{"formula": "monoclinic TiCF7", "sg": "P21", "xc": "r2SCAN+U+rVV10", "energy of formation [eV per atom]": -2.80}
{"formula": "trigonal ZrTiGe2N5", "sg": "P3m1", "xc": "DFT-r2SCAN", "net moment [μB per atom]": 0.00}
{"formula": "tetragonal Li2FeF4", "sg": "I4/mmm", "xc": "r2SCAN+U", "energy of formation [eV per atom]": -2.66}
{"formula": "orthorhombic Mn3Zn2Ge5", "sg": "Cmcm", "xc": "DFT-r2SCAN", "density [g/cm³]": 6.33, "energy above competing phases [meV/atom]": 48, "states at Fermi level [per eV per atom]": 0.26}
{"formula": "half-Heusler VFeSb", "xc": "DFT-r2SCAN", "largest atomic moment [μB]": 1.81, "magnetisation [T]": 0.00, "size of the spin polarisation at Fermi level [%]": 97}
{"formula": "cubic RuTeS", "sg": "P213", "xc": "r2SCAN+rVV10", "density [g/cm³]": 7.88, "energy above competing phases [meV/atom]": 64, "cohesive energy [eV/atom]": 4.60}
{"formula": "CsLi2As", "sg": "I41/amd", "xc": "DFT-r2SCAN", "energy of formation [eV per atom]": -0.56}
{"formula": "monoclinic Pb3Cu3(PO4)4", "sg": "C2/c", "xc": "r2SCAN+rVV10", "shear modulus [GPa]": 33, "Young's modulus [GPa]": 86}
{"formula": "orthorhombic Ba3SrCa4Re8O24", "sg": "Pmm2", "xc": "DFT-HSE06", "energy of formation [eV per atom]": -2.12}
{"formula": "monoclinic TmWO3(PO4)", "sg": "P21", "xc": "r2SCAN+rVV10", "remark": "4f moments left out", "net moment [μB per atom]": 0.00}
{"formula": "αII-VO(PO4)", "xc": "r2SCAN+rVV10", "shear modulus [GPa]": 49, "Young's modulus [GPa]": 111}
{"formula": "SrTiInSi2", "sg": "Pnma", "xc": "DFT-r2SCAN", "net moment [μB per atom]": 0.00}